Ba3 Bi1 La1 S6 (R-3c, #167) / r2SCAN+rVV10 / mean net atomic charge of Ba from Bader analysis 1.50 e / mean net atomic charge of La from Bader analysis 1.88 e / mean net atomic charge of Bi from Bader analysis 1.28 e / mean net atomic charge of S from Bader analysis -1.28 e
Cs4 P2 Pd1 Se8 (P21/c, #14) / r2SCAN+rVV10 / mean net atomic charge of Cs from Bader analysis 0.81 e / mean net atomic charge of Pd from Bader analysis 0.16 e / mean net atomic charge of P from Bader analysis 0.56 e / mean net atomic charge of Se from Bader analysis -0.56 e
F6 Mg1 Zn2 (P42/mnm, #136) / r²SCAN / mean net atomic charge of Mg from Bader analysis 1.80 e / mean net atomic charge of Zn from Bader analysis 1.53 e / mean net atomic charge of F from Bader analysis -0.81 e
Cs1 H7 P4 (P1, #1) / r²SCAN / mean net atomic charge of Cs from Bader analysis 0.83 e / mean net atomic charge of P from Bader analysis 0.71 e / mean net atomic charge of H from Bader analysis -0.52 e
Ag4 Ba1 In2 (I4/mcm, #140) / r²SCAN / mean net atomic charge of Ba from Bader analysis 1.26 e / mean net atomic charge of Ag from Bader analysis -0.38 e / mean net atomic charge of In from Bader analysis 0.13 e
Na3Sc3TiS8 (R-3m) / r²SCAN / mean net atomic charge of Na from Bader analysis 0.87 e / mean net atomic charge of Sc from Bader analysis 1.88 e / mean net atomic charge of Ti from Bader analysis 1.93 e / mean net atomic charge of S from Bader analysis -1.27 e
Au1 Sc4 Zn3 (P4/mmm, #123) / r²SCAN / mean net atomic charge of Sc from Bader analysis 1.51 e / mean net atomic charge of Au from Bader analysis -2.18 e / mean net atomic charge of Zn from Bader analysis -1.29 e
Cr3 Li1 Mn2 O8 (R3m, #160) / r2SCAN+U / mean net atomic charge of Li from Bader analysis 0.90 e / mean net atomic charge of Mn from Bader analysis 1.76 e / mean net atomic charge of Cr from Bader analysis 1.85 e / mean net atomic charge of O from Bader analysis -1.25 e
O6 Rb2 Se2 Zn1 (R-3m, #166) / r²SCAN / mean net atomic charge of Rb from Bader analysis 0.87 e / mean net atomic charge of Zn from Bader analysis 1.40 e / mean net atomic charge of Se from Bader analysis 1.97 e / mean net atomic charge of O from Bader analysis -1.18 e
Au4In3Ga4 (Immm) / r²SCAN / mean net atomic charge of Au from Bader analysis -0.95 e / mean net atomic charge of In from Bader analysis 0.63 e / mean net atomic charge of Ga from Bader analysis 0.48 e
Dy1 Tl1 Zn1 (P63/mmc, #194) / r²SCAN / mean net atomic charge of Dy from Bader analysis 1.49 e / mean net atomic charge of Zn from Bader analysis -0.27 e / mean net atomic charge of Tl from Bader analysis -1.22 e
As2 Ba1 Cu1 Li1 (I-4m2, #119) / r²SCAN / mean net atomic charge of Li from Bader analysis 0.86 e / mean net atomic charge of Ba from Bader analysis 1.29 e / mean net atomic charge of Cu from Bader analysis 0.05 e / mean net atomic charge of As from Bader analysis -1.10 e
Be1 Ge1 Li2 S4 (I-4, #82) / r²SCAN / mean net atomic charge of Li from Bader analysis 0.89 e / mean net atomic charge of Be from Bader analysis 1.68 e / mean net atomic charge of Ge from Bader analysis 1.45 e / mean net atomic charge of S from Bader analysis -1.22 e
K1 Np1 O4 Rb1 (I4mm, #107) / r2SCAN+U / mean net atomic charge of Rb from Bader analysis 0.86 e / mean net atomic charge of K from Bader analysis 0.87 e / mean net atomic charge of Np from Bader analysis 2.81 e / mean net atomic charge of O from Bader analysis -1.13 e
Sc2ZrNiCu2Ga3 (Amm2) / r²SCAN / mean net atomic charge of Sc from Bader analysis 1.56 e / mean net atomic charge of Zr from Bader analysis 1.51 e / mean net atomic charge of Ni from Bader analysis -0.92 e / mean net atomic charge of Cu from Bader analysis -1.23 e / mean net atomic charge of Ga from Bader analysis -0.42 e
Sr8V6O19 (C2) / r2SCAN+U / mean net atomic charge of Sr from Bader analysis 1.60 e / mean net atomic charge of V from Bader analysis 2.07 e / mean net atomic charge of O from Bader analysis -1.33 e
Al3 Cu1 La2 Pd4 (P-4m2, #115) / r²SCAN / mean net atomic charge of La from Bader analysis 1.58 e / mean net atomic charge of Pd from Bader analysis -1.81 e / mean net atomic charge of Cu from Bader analysis -0.14 e / mean net atomic charge of Al from Bader analysis 1.40 e
La2RuAl3 (P63/mmc) / r²SCAN / mean net atomic charge of La from Bader analysis 1.18 e / mean net atomic charge of Ru from Bader analysis -2.46 e / mean net atomic charge of Al from Bader analysis 0.03 e
Fe1 Ir9 W2 (P4/mmm, #123) / r²SCAN / mean net atomic charge of W from Bader analysis 1.38 e / mean net atomic charge of Fe from Bader analysis 0.94 e / mean net atomic charge of Ir from Bader analysis -0.41 e
Pa1 Rb3 S6 Sc2 (C2/m, #12) / r2SCAN+rVV10 / mean net atomic charge of Rb from Bader analysis 0.78 e / mean net atomic charge of Sc from Bader analysis 1.82 e / mean net atomic charge of Pa from Bader analysis 2.17 e / mean net atomic charge of S from Bader analysis -1.36 e
Ca2 Cr1 O7 P1 (Cm, #8) / r2SCAN+U / mean net atomic charge of Ca from Bader analysis 1.66 e / mean net atomic charge of Cr from Bader analysis 2.15 e / mean net atomic charge of P from Bader analysis 3.88 e / mean net atomic charge of O from Bader analysis -1.33 e
Au2 F8 Zn1 (P21/c, #14) / r²SCAN / mean net atomic charge of Zn from Bader analysis 1.57 e / mean net atomic charge of Au from Bader analysis 1.58 e / mean net atomic charge of F from Bader analysis -0.59 e
PdSeS (P3m1) / r2SCAN+rVV10 / mean net atomic charge of Pd from Bader analysis 0.41 e / mean net atomic charge of Se from Bader analysis -0.04 e / mean net atomic charge of S from Bader analysis -0.37 e
Bi1 Pd4 Sb1 (C2/m, #12) / r²SCAN / mean net atomic charge of Pd from Bader analysis -0.26 e / mean net atomic charge of Bi from Bader analysis 0.54 e / mean net atomic charge of Sb from Bader analysis 0.50 e
Mn3Ir4Al (Pmmm) / r²SCAN / mean net atomic charge of Mn from Bader analysis 0.96 e / mean net atomic charge of Ir from Bader analysis -1.28 e / mean net atomic charge of Al from Bader analysis 2.24 e
K1 Se4 Sr1 V1 (P21/m, #11) / r2SCAN+rVV10 / mean net atomic charge of K from Bader analysis 0.83 e / mean net atomic charge of Sr from Bader analysis 1.52 e / mean net atomic charge of V from Bader analysis 1.42 e / mean net atomic charge of Se from Bader analysis -0.95 e
Co1 La4 Mg1 (C2/c, #15) / r²SCAN / mean net atomic charge of La from Bader analysis 0.54 e / mean net atomic charge of Mg from Bader analysis -0.76 e / mean net atomic charge of Co from Bader analysis -1.40 e
MgIn5 (C2/m) / r²SCAN / mean net atomic charge of Mg from Bader analysis 1.36 e / mean net atomic charge of In from Bader analysis -0.27 e
Ag1 Ca2 Pt3 Si4 (P-4m2, #115) / r²SCAN / mean net atomic charge of Ca from Bader analysis 1.43 e / mean net atomic charge of Pt from Bader analysis -1.82 e / mean net atomic charge of Ag from Bader analysis -0.34 e / mean net atomic charge of Si from Bader analysis 0.74 e
In3 La4 Sc1 (I4/mmm, #139) / r²SCAN / mean net atomic charge of La from Bader analysis 0.87 e / mean net atomic charge of Sc from Bader analysis 0.47 e / mean net atomic charge of In from Bader analysis -1.32 e
Br8 Ce3 Cs2 (P-1, #2) / r2SCAN+U / mean net atomic charge of Cs from Bader analysis 0.87 e / mean net atomic charge of Ce from Bader analysis 1.49 e / mean net atomic charge of Br from Bader analysis -0.78 e
Ag2 Cu1 La2 (Amm2, #38) / r²SCAN / mean net atomic charge of La from Bader analysis 1.37 e / mean net atomic charge of Cu from Bader analysis -0.70 e / mean net atomic charge of Ag from Bader analysis -1.02 e